hybrid DFT (HSE06) run on triclinic C₂₄H₁₀F₂₄N₁₀Rh₂ (P-1, triclinic) (remark: doubtful: it includes the strain energy of another functional's geometry) finished: energy of formation = -0.78 eV/atom